zinc-blende gallium(III) phosphide (F-43m, cubic), Te dopant on a P site adjacent to a Mg dopant on a Ga site (Te_P–Mg_Ga), minimum-energy configuration at every charge state
functional: HSE06
remark: not checked against measurements
ΔEf (q = 0) at a hydrostatic volume change ΔV/V0 = -1.5%: 175 meV
ΔEf (q = 0) at a hydrostatic volume change ΔV/V0 = +1.5%: -171 meV
E_f(ε) − E_f(0) for charge state q = 0, biaxial strain ε = -2% in the (001) plane, most favorable orientation: 257 meV
E_f(ε) − E_f(0) for charge state q = 0, biaxial strain ε = +2% in the (001) plane, most favorable orientation: -270 meV
change in defect formation energy at -1% strain under uniaxial stress along [110] for charge state 0, most favorable orientation: 54 meV
change in defect formation energy at +1% strain under uniaxial stress along [110] for charge state 0, most favorable orientation: -75 meV

4H-carborundum, Be dopant on a Si site adjacent to an Al dopant on a Si site (Be_Si–Al_Si), minimum-energy configuration at every charge state
functional: HSE06
remark: the spin is unsure; not checked against measurements
E_f(strained) − E_f(unstrained) for q = -1 at EF = E_VBM, hydrostatic ΔV/V0 = -1.5%: 68 meV
E_f(strained) − E_f(unstrained) for q = -1 at EF = E_VBM, hydrostatic ΔV/V0 = +1.5%: -75 meV
formation energy at -2% (001) biaxial strain relative to the unstrained crystal, charge state -1, Fermi level at the valence band maximum: -95 meV
formation energy at +2% (001) biaxial strain relative to the unstrained crystal, charge state -1, Fermi level at the valence band maximum: -220 meV
ΔE_form (-1% strain, uniaxial stress ∥ [100], q = -1, EF at VBM, most stable orientation): -100 meV
ΔE_form (+1% strain, uniaxial stress ∥ [100], q = -1, EF at VBM, most stable orientation): -78 meV

theta-aluminium oxide, O vacancy defect adjacent to a Hf dopant on an Al site (Vac_O–Hf_Al), minimum-energy configuration at every charge state
functional: HSE06
remark: the supercell may bias an open shell's anisotropy; not checked against measurements
ΔEf (q = 0) at a hydrostatic volume change ΔV/V0 = -1.5%: 127 meV
ΔEf (q = 0) at a hydrostatic volume change ΔV/V0 = +1.5%: -128 meV
ΔE_form (-2% biaxial strain, (001) plane, q = 0): 312 meV
ΔE_form (+2% biaxial strain, (001) plane, q = 0): -341 meV
change in defect formation energy at -1% strain under uniaxial stress along [100], charge state 0: 8 meV
change in defect formation energy at +1% strain under uniaxial stress along [100], charge state 0: -8 meV

HfZrO4 (Pc), Ga on Hf's site next to Ti on Hf's site, an ordered alloy, in its lowest form at each charge
functional: HSE06
remark: the pair may not be bound; the supercell may bias an open shell's anisotropy; not checked against measurements
E_f(strained) − E_f(unstrained) for q = -3 at EF = E_VBM, hydrostatic ΔV/V0 = -1.5%: 95 meV
E_f(strained) − E_f(unstrained) for q = -3 at EF = E_VBM, hydrostatic ΔV/V0 = +1.5%: -99 meV
formation energy at -2% (001) biaxial strain relative to the unstrained crystal, charge state -3, Fermi level at the valence band maximum: 39 meV
formation energy at +2% (001) biaxial strain relative to the unstrained crystal, charge state -3, Fermi level at the valence band maximum: -199 meV
strain-induced shift in formation energy for charge state q = -3 with EF at the valence band maximum, uniaxial stress along [100], ε = -1%: -29 meV
strain-induced shift in formation energy for charge state q = -3 with EF at the valence band maximum, uniaxial stress along [100], ε = +1%: 7 meV